Simulation summary

[PBEsol at r2SCAN's lattice] zinc-blende GaP, P interstitial, defect charge 0, Cs point symmetry: bond length P-P (at the defect, 64-site cell, one k-point) = 2.148 Å